a Si dangling bond (backed by three Si) with added H near the interface of HfO2/SiO2 on Si(001), 0.6 Å into the Si from interface 1, the upper (001) face of Si against SiO2 | HSE06 (remark: one site in one model; a lower structure may be missing; this method missed its lab check) | binding energy (positive if bound) relative to interstitial H 6.5 Å into the Si (Fermi level at the VBM of Si): 2.02 eV | binding energy (positive if bound) relative to interstitial H 6.5 Å into the Si (Fermi level at mid-gap of Si): 2.58 eV | binding energy (positive if bound) relative to interstitial H 6.5 Å into the Si (Fermi level at the CBM of Si): 2.16 eV